First-principles data

DFT-PBEsol predicts that BeHg₄Se₃TeS in C2 has a V/N of 26.4 Å^3/atom.